{"formula": "indium impurity at the asymmetric Σ9 CSL boundary on (111)/(1̄1̄5), tilted about [11̄0], in fcc Cu", "case": "solute swapped for a Cu atom 3.2 Å from the plane of the boundary, one per 1.00 nm² of boundary area", "xc": "r²SCAN", "remark": "this method missed its lab check", "solute segregation energy, referenced to a substitutional site in bulk Cu (negative values favour segregation) [eV]": -0.35}